At the MGGAC level, a substitutional N impurity at the O site (5-fold site) in FeLaO3 (No. 62) (site fraction 1/24) shows a density of states within about 0.4 eV of the Fermi level of 0.261 states/eV per atom, a spin polarisation near the Fermi level of -29.75 %, a net spin moment of the cell of 34.96 μB and a largest spin moment on one atom of 3.937 μB.